First-principles data

LAK on r2SCAN geometries predicts that an O atom (bonded to 1 In, 2 Ga and 1 Zn; 2.83 Å from the defect) at an O vacancy holding one H (charge -1; as H on metal; the missing O was bonded to 2 In, 1 Ga and 1 Zn; nearest metals Ga at 2.1 Å, In at 2.1 Å, Zn at 2.5 Å, In at 2.5 Å and In at 3.6 Å) in amorphous In-Ga-Zn-O (In:Ga:Zn = 3:2:1) (remark: such values missed their lab check; a learned potential made the glass; metals trap two of the electrons, and in HSE06 such forms are almost never as stable as charge +1; includes a lasting rearrangement of the glass) has an oxygen-17 quadrupolar coupling C_Q of 2.89 MHz.
r²SCAN gives a Li–Sn defect pair (Li$_\text{Ga}$–Sn$_\text{Ga}$) in hexagonal GaN (charge -1, Cs symmetry, local vibrational mode: the 9th highest of 9, in a phonon gap) (remark: its lab check passed, but had no case like this) a harmonic wavenumber of 412 cm⁻¹, a harmonic wavenumber ν̃ of the ⁶Li-labeled defect (⁶Li replacing ⁷Li) of 422 cm⁻¹ and a harmonic frequency ω with nitrogen-15 substituted for one nitrogen-14 atom at a distance of 2.03 Å from the defect's lithium of 409 cm⁻¹.
r2SCAN on r2SCAN+rVV10 geometries predicts that a Cl atom (bonded to 2 Hf of the surface) of reacted PCl3 (split into Cl2P (on Hf and O) and Cl (on Hf)) on clean monoclinic HfO$_2$($\bar{1}$11) surface (θ = 0.76 nm⁻²) (remark: other products may be lower) has a ground-state q$_{Bader}$(Cl) of -0.70 e, a Bader atomic charge q(Cl) in the core-hole final state, hole charge counted of 0.01 e and a ΔN$_{Bader}$ of the adsorbate (core-hole state minus ground state, overestimates charge transfer) of 0.23.
HSE06 on r2SCAN geometries predicts that an O atom (bonded to 2 Ga and 2 Zn at 1.90 to 2.10 Å) in amorphous Ga-Zn oxide (Ga:Zn = 5:1) (defect-free, quenched sample 8) (remark: such values missed their lab check; a learned potential made the glass) has an oxygen-17 quadrupolar coupling C_Q of 2.23 MHz.
r2SCAN ΔSCF on r2SCAN+rVV10 geometries predicts that a C atom (in C12H33N4Zr; bonded to 3 H and N; one of 4 alike) of reacted Zr(NEtMe)4 (turned into C12H33N4Zr (with H from the slab, on O)) on a-Al$_2$O$_3$ with OH coverage of 7.2 nm⁻² (θ = 0.45 nm⁻²) (remark: its lab check passed, but had no case like this; one small patch, and a learned potential made the glass; the surface is metastable, as it has a lower form; other products may be lower) has a C 1s core-level binding energy (CLBE, from the surface's pre-adsorption vacuum level, aligned to one measured peak) of 290.84 eV.
HSE06 on r2SCAN geometries predicts that an Au atom inserted into amorphous Si$_3$N$_4$ (mean of per-cell minimum-energy sites) (remark: not checked against measurements; a learned potential made the glass; the guest binds to a flaw of the glass in some cells; charge or spin leaves the guest in some cells) has a (2+/+) thermodynamic transition level above the valence band edge of 0.22 eV.
HSE06 (relaxed in HSE06) gives N_O in amorphous In-Ga-Zn-O (In:Ga:Zn = 2:1:3) (O position (host bonds before the defect: Ga 1.86 Å, Zn 1.95 Å, Ga 1.95 Å)) (remark: a learned potential made the glass; not checked against measurements, and a related check on crystals missed; one site in one model; the glass itself moved as HSE06 relaxed it) a (+/-) thermodynamic transition level above the valence band edge of 1.72 eV.
HSE06 gives a P–P defect pair (P$_\text{Si}$–P$_\text{Si}$) in sinoite (Si$_2$N$_2$O) (charge +1, spin 1/2, about C1 symmetry, nucleus: P with 3 N at 1.66 to 1.67 Å, part of the defect and with the most spin) (remark: this charge is never the stable one; the isotropic part lacks core polarization) a ³¹P A-tensor principal component of least magnitude of 3313 MHz, an intermediate-magnitude principal value of the ³¹P hyperfine tensor of 3317 MHz and a largest-magnitude eigenvalue of A(³¹P) of 3849 MHz.
r2SCAN+rVV10 predicts that an O vacancy near the interface of amorphous Al2O3 on SnO(001) (6.0 Å into the amorphous Al2O3 from interface 1, total charge 0, reaction: the O vacancy + H2 → 2 H on its cations) (remark: one path at one site in one model; not checked against measurements) has an energy of the initial state with respect to the neutral site plus free H$_2$ of 0.17 eV, an apparent reaction barrier measured from the isolated neutral site and gaseous H$_2$ of 0.69 eV and an E$_{FS}$ − E(site⁰) − E(H$_2$, gas) of -1.35 eV.
RPBE on r2SCAN geometries predicts that Zr migration by the vacancy mechanism in VN (space group P-6m2) (on V's site, paired with a vacancy of V, rich limits set by the pure elements or spontaneous vacancies, ignoring other compounds) (remark: the same calculation in r2SCAN missed its lab check; a structure wasn't relaxed in its final electronic state; diffusion in real samples may be far faster) has a Q with thermal equilibrium vacancies (V-rich limit) of 5.81 eV and a Q with thermal equilibrium vacancies (N-rich limit) of 3.87 eV.
ωB97M-V//ωB97X-D3(BJ) predicts that the gas-phase dissociation BMe3(OMe2) → BMe2(OMe2) + CH3 (remark: not checked against measurements) has a BDE(0 K) of 4.32 eV.
r2SCAN with a full core hole predicts that an O atom (neighbours Zn at 1.93 Å (which has 4 O), Zn at 1.96 Å (4 O), Zn at 1.99 Å (4 O), Zn at 2.04 Å (4 O)) in amorphous In-Ga-Zn-O (In:Ga:Zn = 1:3:6) (defect-free quenched configuration #6, spectral broadening 1 eV, measured ZnO peak used as the energy calibration standard) (remark: such values missed their lab check; a learned potential made the glass) has a leading-edge position of the O K-edge XAS at σ$_{abs}$ = 0.25 Mb of 532.44 eV, a normalized first moment of the O K-edge XAS spectrum over 528–548 eV of 538.86 eV, an energy of the 1st of 3 peaks in the oxygen K-edge X-ray absorption spectrum of 534.4 eV, an energy of the 2nd of 3 peaks in the O K-edge XANES of 540.4 eV and an energy of the 3rd of 3 absorption maxima at the oxygen K edge of 543.4 eV.
r²SCAN predicts that interstitial B in hexagonal La2O3 (space group P-3m1) (in the lowest form on its migration path) (remark: a rival form or path lies close; not checked against measurements) has a relaxation volume for q = -1, E$_F$ at the VBM of 25.0 Å3 and a relaxation volume (charge state -1, electron reservoir at the CBM) of 24.7 Å3.
LAK on r2SCAN geometries gives a metal with a share of the trapped electrons at an O vacancy (charge 0) in amorphous In-Ga-Zn-O (In:Ga:Zn = 4:1:1) (remark: such values missed their lab check, which had only other elements; a learned potential made the glass; some sites may ionize in a larger cell; some sites aren't minima in HSE06; some sites include a lasting rearrangement of the glass) a mean magnitude of the ¹¹⁵In quadrupolar coupling constant C_Q over the 7 sites coordinated by 5 O of 187 MHz.
r2SCAN+rVV10 predicts that the band of the Hf-O stretch of O bonded to B and Hf (one mode per cell) at the reacting site after the step B-O-H* + HfCl4 → B-O-HfCl3* + HCl (earlier: BCl3 binds at O-H and loses Cl as HCl, then H2O replaces the grafted group's Cl with OH, releasing HCl (twice)) on α-cristobalite SiO$_2$(101) surface with 4.9 single silanol groups per nm² (1.6 nm² surface cell) (remark: not checked against measurements; the product may have lower forms; less sure, as it couples to atoms that were held) has an IR intensity per cell with the field normal to the surface of 77 km/mol.
PBEsol on rescaled r2SCAN geometries gives an excess carbon atom in a-Ti$_{47}$N$_{33}$O$_{20}$ (in one cell, at the highest saddle of the easiest endless path, with nearby atoms N 1.89, Ti 2.02, N 2.04, Ti 2.08, Ti 2.16, Ti 2.22, Ti 2.58 Å away, without zero-point energy) (remark: not checked against measurements; a site's energy may be too low, if the glass itself settled; a most stable site has a host atom moved to another place, and a lower one may have been missed; an unconverged hop may be higher; for H in metallic glasses such barriers are mostly above the measured ones; a learned potential made the glass) an energy barrier to diffusion E$_{diff}$ of 4.88 eV.
HSE06 on r2SCAN geometries gives a Ga atom (neighbours O at 1.86, 1.91, 1.98, 2.00 and 2.14 Å; nearest metal Ga at 2.81 Å; 3.72 Å from the defect) at an O vacancy (charge +2; the missing O was bonded to 1 In and 2 Ga; nearest metals Ga at 1.8 Å, In at 2.1 Å, Ga at 2.6 Å, Ga at 3.2 Å and In at 3.3 Å) in amorphous In-Ga oxide (In:Ga = 1:2) (remark: such values missed their lab check; a learned potential made the glass; includes a lasting rearrangement of the glass) a ⁷¹Ga quadrupolar coupling constant C_Q of 13.7 MHz and a quadrupolar asymmetry parameter η$_Q$ of 0.52.
r2SCAN on r2SCAN+rVV10 geometries predicts that an O atom (in C4CoO4; bonded to C; O-C 1.14 Å; one of 2 alike) of reacted Co2(CO)8 (split into 2 × C4CoO4 (on Cu)) on bare Cu(111) slab (θ = 1.14 nm⁻²) (remark: other products may be lower) has a ground-state q$_{Bader}$(O) of -1.11 e.
r²SCAN predicts that CoAl (space group Pm$\bar{3}$m, cubic) (shear plane (001), shear direction [100], remaining stresses zero) (remark: run without spin, though a magnetic state lies lower at the highest stress) has a minimum acoustic wave modulus ρv_min² (24.5% shear strain) of 20.1 GPa.
rev-vdW-DF2 gives the reaction Ru(dmpd)2* + O* → Ru(dmpd)* + CH3C(CH2)CHC(CH2)(CH3)O* on Ru(10-15) precovered with 5.9 O per nm² (1.69 nm² cell, dmpd: 2,4-dimethylpentadienyl) (remark: this method missed its lab check on clean surfaces' barriers; the layer rearranges into a higher form than its reference, and a lower one may exist; the search may have missed a lower arrangement of the layer; DFT didn't follow the whole path; it binds differently on the clean surface; the clean surface's cell may differ in width; the clean surface's value is doubtful) a change in transition-state energy from the clean surface, with both energies relative to the gas of 1.36 eV.
PBE0-D3(BJ)/SMD//B3LYP-D4 with no outer waters predicts that the aqueous equilibrium [Y(H2O)8]³⁺ + C2H4O7P2⁴⁻ ⇌ [Y(C2H4O7P2)(H2O)4]⁻ + 4 H2O (ligand, in any protonation state: 1-hydroxyethane-1,1-diphosphonate) (remark: the same calculation in ωB97M-V/SMD missed its lab check; the method's mean absolute error on like measurements is 10.0 log units) has a decadic logarithm of the complexation constant at 25 °C of 37.2.
r²SCAN predicts that ferroelectric orthorhombic (Pca2_1) Hf$_{0.5}$Zr$_{0.5}$O$_2$ with 3.12% uncompensated oxygen vacancies (per O site) ((001) film, ε$_{xx}$ = ε$_{yy}$ = -2%, single SQS cell (Hf$_{16}$Zr$_{16}$O$_{62}$)) (remark: not checked against measurements) has a unit-cell dimension a of 5.156 Å, a b lattice parameter of 4.951 Å and a c of 5.130 Å.
rev-vdW-DF2 predicts that CH$_3$CH$_2$CH on the Si/Ti-terminated (0001) surface of Ti$_5$Si$_3$ (remark: the program warned about an electronic state) has a d(C_ads–Ti_surf), shortest of 2.08 Å, a d(H_ads–Ti_surf), shortest of 1.97 Å, a maximum C-H bond length within the adsorbate of 1.14 Å and a longest C-C bond length in the adsorbate of 1.53 Å.
RPBE-D3//r2SCAN+rVV10 gives SiMe2(NMe2)2 adsorbed on chlorinated rutile TiO2(110), with 2.6 terminal Cl and 2.6 bridging Cl per nm² (coverage 0.87 per nm², intact) (remark: not checked against measurements; its spin isn't that in which it was relaxed; the gap nearly closes, so it's sensitive to the cell and method; depends on the slab's thickness) an adsorbate binding energy E$_b$ (more negative = stronger binding) of -1.01 eV.
r²SCAN gives an extra W atom in fluorosilicate glass (SiOF) with 7% F (charge +3, mean over cells' lowest sites) (remark: the glass is a bond-switching model) a Bader charge of W of 2.04 e and a total magnetic moment of 3 Bohr magnetons.
harmonic transition-state theory on RPBE//rev-vdW-DF2 gives the bond-breaking step HCOOH* → CHOH* + O* on oxygen-precovered molybdenum (110), 6.2 O nm⁻² (supercell area of 1.12 nm²) (remark: the barrier may be too high, as the path starts above the reactants' lowest state) a base-10 logarithm of the forward reaction rate constant in s⁻¹ at 200 °C of 9.5, a base-10 logarithm of the forward reaction rate constant in s⁻¹ at 300 °C of 10.2 and a base-10 logarithm of the forward reaction rate constant in s⁻¹ at 400 °C of 10.6.
RPBE on rescaled r2SCAN geometries predicts that a free-standing 0.71 nm thick (10-10) film of Ta2N (space group P-3m1) (8 atomic layers, both faces Ta-terminated and cut 0.89 Å above the next Ta layer) (remark: this method missed its lab check on elements' work functions) has a work function of 4.08 eV.
r2SCAN+rVV10 predicts that polar orthorhombic (Pca21) Hf$_{0.5}$Zr$_{0.5}$O$_2$ with Se on 3.12% of the anion sites (zero external stress, single Hf$_{16}$Zr$_{16}$O$_{62}$Se$_2$ SQS cell, concerted ferroelectric switching via tetragonal geometry) (remark: not checked against measurements; the tetragonal structure is distorted) has a barrier height for polarization switching of 97.5 meV per formula unit, a ΔE between final and initial polarization states, E$_{final}$ − E$_{initial}$, with dopants kept on their original sites of 5.7 meV per formula unit and a spontaneous polarisation along c, taken as half the switched charge of 62.0 μC/cm2.
r²SCAN predicts that oxygen-vacancy–sulfur complex near the interface of an amorphous SiO$_2$ film on amorphous InGaZnO$_4$ (3.3 Å deep in a-InGaZnO$_4$, measured from interface 1) (remark: one site in one model; one charge is only metastable; the passivant doesn't stay bonded at the defect; includes a wider rearrangement of the stack; an unsure charge correction; its depth differs with its charge; the same calculation in HSE06 missed its lab check) has an E$_t$ − E$_v$ (+4/+3), a-InGaZnO$_4$ of 2.84 eV.
RPBE predicts that a single In atom adsorbed on clean TiC(100) (remark: the same calculation in r2SCAN+rVV10 missed its lab check on barriers) has a lowest hopping diffusion barrier of 0.147 eV.
r2SCAN+rVV10 gives polar Pca2₁ HfO$_2$ with cation-site fractions of 6.25% Al and 6.25% Nb (ε = -2% (biaxial), (001) film, Hf$_{28}$Al$_2$Nb$_2$O$_{64}$ SQS supercell, uniform P reversal, spacer and polar layers trading places) (remark: not checked against measurements) a barrier height for polarization switching of 87.8 meV per formula unit, a ΔE between final and initial polarization states, E$_{final}$ − E$_{initial}$, with dopants kept on their original sites of 9.3 meV per formula unit and a spontaneous polarisation along c, taken as half the switched charge of 57.4 μC/cm2.
r2SCAN+rVV10//rev-vdW-DF2 gives the surface reaction CoCl$_2$(ads) → CoCl(ads) + Cl(ads) on Co/Si-terminated CoSi(100) initially covered with CH$_3$ at 6.8 per nm² (supercell area of 1.17 nm²) (remark: the same calculation in rev-vdW-DF2 missed its lab check on clean surfaces' barriers; the layer rearranges into a higher form than its reference, and a lower one may exist; the barrier may be too high, as the path starts above the reactants' lowest state; the energy of spin polarization is rev-vdW-DF2's; the slab's lower magnetic state isn't used) an activation energy from the adsorbed reactant of 0.91 eV.